Simulation summary

r2SCAN+rVV10 predicts that Sr3SnS4 [Pmmm] has a shortest Sn–S bond length of 2.97 angstrom and a shortest Sr–S bond length of 2.97 angstrom.
DFT (r2SCAN) gives Y2Cu3AuGa4 [P-4m2] a lightness in the CIE L*a*b* color space of 78, a redness (a*) of 8, a colour coordinate b* of 7 and a chroma in the CIE L*a*b* colour space of 11.
DFT (r2SCAN) predicts that V5Mo7 [C2/m] has a modulus of rigidity of 89.6 GPa, a Young's modulus E of 239 GPa, a lateral contraction ratio ν of 0.33, a volumetric mass density of 8.80 g/cm^3, a B of 242 GPa and an elastic anisotropy index Aᵁ of 0.68.
hybrid DFT (HSE06) gives KYGeSe3 [P2_1/m] a calculated min. direct gap of 1.58 eV and a calculated energy gap including spin-orbit interaction of 1.48 eV.